At the transition-state theory on HSE06-D3(BJ)//r2SCAN+rVV10 (no better than guessing on published processes) level, the initial uptake of bis(cyclopentadienyl)ruthenium with no inhibitor on a-MoO3 (4.1 OH/nm², model of Mo native oxide) vs. a-SiO2 (4.1 OH/nm²) (precursor pressure of 10 Pa) (remark: r2SCAN+rVV10 missed its lab check on sticking probabilities; first steps on ideal surfaces, not a film's selectivity; one patch of a glass that a learned potential made; the limits are for a further step that takes 1 s or no time; the slab has a lower form; this approach missed its lab check on selectivity; uptake on oxidised Mo is rough) shows a lower limit of log10 of the uptake rate on oxidised Mo over that on SiO2 at 150 °C of 6.6, a lower limit of log10 of the uptake rate on oxidised Mo over that on SiO2 at 250 °C of 4.5, an upper limit of log10 of the uptake rate on oxidised Mo over that on SiO2 at 150 °C of 18.2 and an upper limit of log10 of the uptake rate on oxidised Mo over that on SiO2 at 250 °C of 14.7.